Simulation summary

According to DFT (PBEsol), an O atom occupying a C lattice site (OC) in rhombohedral Ti2CN in R-3m, #166 (1/7 substitution) has a substitution energy of -3.83 eV. According to MEAM (force field), the (001) surface of rock-salt TiC in Fm-3m (10.8 Å film) has a surface energy of 2.97 J/m². In experiments on TiC (Fm-3m), the mean surface energy is 1.19 J/m² (polycrystal). According to r2SCAN meta-GGA, C substituting for B (site 2 of 3) in hP12-WB2 in P63/mmc (3.12% C) has a density of states within about 0.4 eV of the Fermi level of 0.282 states/eV per atom. At the revPBE+D3(BJ) level, a (10-10) slab of rhombohedral MgZnSe2 in R-3m, #166 (6.6 Å thick layer) shows an ionization energy of 4.72 eV. At the DFT (PBE) level, a neutral O monovacancy (VO) (next to 2 Ge and 1 Si) in orthorhombic HfGe2SiO8 in Cmmm, #65 (24-atom cell, chemical potentials of the pure elements) (remark: doubtful: it includes the strain energy of another functional's geometry) shows a formation energy of 3.84 eV. At the DFT-LDA level, the (110) surface of MnFeB8 in P2/m (10.0 Å film) (remark: doubtful) shows a work function of 5.21 eV. According to DFT (PBE), a neutral S-on-Se antisite in a sheet of Sn2SeS3 (36-atom cell) has an ionization energy of 6.53 eV. At the DFT-LDA level, a neutral Ni vacancy (4-fold site) in Ni2P in P31m (27-atom cell) shows a density of states within about 0.4 eV of the Fermi level of 0.578 states/eV per atom. At the DFT (PBE) level, GeSiS4 in I-4 shows an electron effective mass of 0.96 electron masses. At the PBE0@PBE level, rhombohedral Na3K2F5 in R-3m, #166 shows a theoretical widest gap near the Fermi level of 9.151 eV and a theoretical gap between filled and empty levels of 9.151 eV. At the SevenNet-l3i5+D3(BJ) (machine-learned potential) level, a neutral Ga interstitial in zinc-blende GaP in F-43m (32-atom cell, P-rich) shows a formation energy of 3.29 eV. According to DFT (PBEsol), a (11-20) slab of WC-type NbN (7.3 Å thick layer) has a surface energy of 3.21 J/m². According to r2SCAN+D3(BJ), a Bi atom occupying a Ge lattice site (BiGe) in hexagonal GeSiC2 in P-6m2, #187 (1/9 substitution) (remark: doubtful) has a substitution energy of 3.54 eV. According to DFT-LDA, a (11-20) slab of rhombohedral NaNbO3 in R3c, #161 (8.1 Å thick layer) has a surface energy of 1.28 J/m². At the HSE06@PBE level, a sheet of AlSe in C2/m (1 layer) shows a theoretical band gap of 2.33 eV. At the optB86b-vdW level, the (100) surface of ZrNiSi2 in Pmn21 (3.8 Å film) (remark: doubtful: it includes the strain energy of another functional's geometry) shows a surface energy of 1.71 J/m². According to DFT (PBEsol), orthorhombic SnC2SiO8 in Imm2, #44 has a bulk modulus of 98 GPa. According to DFT (PBEsol), a (11-20) slab of trigonal TiMoN in P3m1, #156 (6.0 Å thick layer) has a density of states within about 0.2 eV of the Fermi level of 0.672 states/eV per atom. At the PBEsol+D3(BJ) level, a free-standing 2D crystal of orthorhombic Sb2AsClBr2 in Pmn21, #31 (layer count 1) (remark: doubtful: the cell's symmetry or starting geometry may have kept it from a lower structure) shows an ionization energy of 4.56 eV. According to PET-OMat-S (machine-learned potential), Ir substituting for Ni in B20 NiSi in P213 (1 in 16) has a substitution energy of -0.33 eV. At the DFT (PBEsol) level, tetragonal Ru2Fe4CoNi5 in I4mm, #107 shows a density of states within about 0.4 eV of the Fermi level of 1.037 states/eV per atom, a spin polarisation near the Fermi level of -18.07 % and a largest spin moment on one atom of 2.637 μB. According to optB88-vdW, a neutral Se monovacancy (VSe) in tetragonal Cd3SeTe2 in I-4m2, #119 (30-atom cell, chemical potentials of the pure elements) (remark: doubtful: it includes the strain energy of another functional's geometry) has a formation energy of 2.14 eV. At the DFT (PBEsol) level, a (110) slab of antifluorite Mg2Sn (14.3 Å thick layer) shows an electron affinity of 3.65 eV. At the r2SCAN meta-GGA level, a (010) slab of monoclinic YSc2N3 in C2/m, #12 (4.9 Å thick layer) shows an ionization energy of 2.75 eV.